Computed values

Compound	Symmetry	Method	Formation energy [eV/atom]
half-Heusler HfNiSn	F-43m	PBE	-0.63
A15 AlMo3	Pm-3n, cubic	B3LYP	-0.26